First-principles data

formula & symmetry & system & theory & remark & result & lab value \\
\hline
CaLi2 & - & (10-10) film, about 11 Å thick, with Sr for the outermost Ca & r²SCAN+SOC & - & near-Fermi-level density of states (DOS, window half-width ≈ 0.2 eV) 0.715 states/eV per atom & - \\
hafnium tungsten nitride (HfWN$_{2}$) & P$\bar{6}$ & - & SevenNet-0 (machine-learned potential) & - & B$_{0}$ 251 GPa & - \\
ZB gallium(III) arsenide & - & - & PET-OMAD-S (machine-learned potential) & - & speed of sound (longitudinal, polycrystalline) 4.638 km s⁻¹; transverse sound velocity v$_{t}$ of the polycrystalline aggregate 2.664 km s⁻¹; Debye temperature from elastic constants 311.1 K & longitudinal speed of sound 5.2 km/s (cubic), transverse speed of sound 3.35 km/s (300 K), Debye temperature 344 K (0 K) \\
Ga$_{2}$CO & P3m1 & - & MACE-MPA-0 (machine-learned potential) & without LO-TO splitting & highest optical phonon frequency at Γ 572 cm-1 & - \\
hafnium tin sulfide (HfSnS$_{4}$) & Pc & - & MACE-MPA-0 (machine-learned potential) & - & volume 20.5 Å3/atom & - \\
TaTe4 & P4/mcc & (100) surface, 13.0 Å film & PBEsol & - & surface energy per unit area 0.16 J/m2 & - \\
intermetallic NiFe & R$\bar{3}$m & (11$\bar{2}$0) slab, d$_{slab}$ = 7.4 Å & PBEsol & - & average nearest-neighbour interatomic distance 2.392 angstrom; slab thickness between the outermost nuclei 6.123 angstrom; minimum interatomic distance 2.373 angstrom & - \\
Al2AsP & P-4m2 & Sn substituting for P, 1 in 8 & PBEsol & - & a-axis lattice constant 3.977 angstrom; c-axis length 5.606 angstrom; avg. dopant–NN distance (4 neighbors) 2.602 angstrom; ΔV$_{atom}$/V$_{atom}$ 2.377 % & - \\
HfAl & P-6m2 & (11-20) surface, 10.7 Å film & RPBE & - & near-Fermi-level density of states (DOS, window half-width ≈ 0.2 eV) 0.634 states/eV per atom & - \\
1T-Nb2CS2 & P-3m1 & sheet, 1 layer & LDA & - & near-Fermi-level density of states (DOS, window half-width ≈ 0.2 eV) 0.260 states/eV per atom & - \\
CuAu-I ordered InGaAs2 & P-4m2 & neutral Ga-on-As antisite, 32-atom cell, from the pure elements & PBEsol & - & defect formation energy 1.80 eV & - \\
3R-molybdenum diselenide & R3m & freestanding sheet, 4 layers thick & PBE+D3(BJ) & doubtful & valence band maximum below the vacuum level 4.98 eV & - \\